Computed values

formula & system & method & Li vacancy migration barrier from a machine-learned potential [eV] \\
\hline
triphylite (FeLiPO4) & ion: Li, by: vacancy & the learned potential PET-OMat (on structures that it relaxed and DFT didn't) & 0.29 \\